* BiNa2O6Ta (space group No. 123): PBEsol (remark: doubtful) density of states within about 0.2 eV of the Fermi level 0.148 states/eV per atom
* wurtzite-derived MoN4Zn3: PET-OMAD-S (machine-learned potential) formation energy -0.3 eV/atom